First-principles data

crystal  symmetry  theory  energy of formation [eV per atom]
PbSn  R-3m  GGA-PBEsol  0.00
NbW3Se7S  Pm  r2SCAN+D3(BJ)  -0.62
matlockite-type BaFCl  -  PET-MAD-S 1.6 (machine-learned potential)  -3.67
BaTa2O6  Pbam  SevenNet-l3i5 (machine-learned potential)  -3.01